First-principles data

diffusion of the pair of substitutional S and a vacancy on Si sites along the coincidence interface of C54 TiSi2(001) with Ru(0001), matched at 1:3 surface cells, rotated by 29.9°, Ru strained by 2% and 1.4%, with a the shortest axis and c the longest by PBEsol (remark: the same calculation in r2SCAN missed its lab check; an idealized interface) → segregation energy from the same defect in bulk TiSi2 (negative if bound) -0.29 eV